NSn2Sr2 (P21/m)
functional: HSE06 hybrid DFT
calculated band gap with spin-orbit coupling: 0.00 eV

Cu2GeInTe4 (I-42m)
functional: r2SCAN+rVV10
calculated band gap with spin-orbit coupling: 0.00 eV

Pd5InAs (P4/mmm)
functional: HSE06 hybrid DFT
calculated band gap with spin-orbit coupling: 0.00 eV

O12PtSr4Ti3 (P4/m)
functional: r2SCAN meta-GGA
calculated band gap with spin-orbit coupling: 1.43 eV

CaHfZn2 (P4/mmm)
functional: r2SCAN meta-GGA
calculated band gap with spin-orbit coupling: 0.00 eV

CuCm3SnS7 (P63)
functional: r2SCAN meta-GGA
calculated band gap with spin-orbit coupling: 1.73 eV

AcCCl (C2/m)
functional: HSE06 hybrid DFT
calculated band gap with spin-orbit coupling: 0.00 eV

Au3Cu2 (I4/mmm)
functional: r2SCAN meta-GGA
calculated band gap with spin-orbit coupling: 0.00 eV

Ni2TlY (Pmma)
functional: r2SCAN meta-GGA
calculated band gap with spin-orbit coupling: 0.00 eV

Al4GeIr (I41/amd)
functional: r2SCAN meta-GGA
calculated band gap with spin-orbit coupling: 0.00 eV

CoGaPtZn (F-43m)
functional: r2SCAN meta-GGA
calculated band gap with spin-orbit coupling: 0.00 eV

AsPSb2Sc4 (P2/m)
functional: HSE06 hybrid DFT
calculated band gap with spin-orbit coupling: 0.00 eV